PBEsol predicts that MgLa2SnO6 (R-3) (+1.6% uniaxial strain along [0001]) has a theoretical minimum vertical band gap of 4.331 eV.
HSE06 predicts that rock-salt SrO (Fm-3m) has a theoretical minimum vertical band gap of 4.815 eV. In experiments on SrO (Fm-3m), the smallest direct gap is 5.79 eV (NaCl structure, 2 K, at X).
HSE06 predicts that SrHe2TiF6 (Fm-3m) (using the CaHe2TiF6 cell parameters) has a theoretical minimum vertical band gap of 7.567 eV.
r2SCANh predicts that SnSi11 (Pmm2) (using the GeSi11 cell parameters) has a theoretical minimum vertical band gap of 0.818 eV.